MACE-MPA-0 (machine-learned potential) run on rutile vanadium dioxide(100) (P42/mnm), 6.8 Å film finished: specific surface energy = 0.8 J/m^2
GGA-PBE run on Sr2ZrTiO6 (I4/m), (100) surface, 5.6 Å film (remark: doubtful: it includes the strain energy of another functional's geometry) finished: specific surface energy = 0.9 J/m^2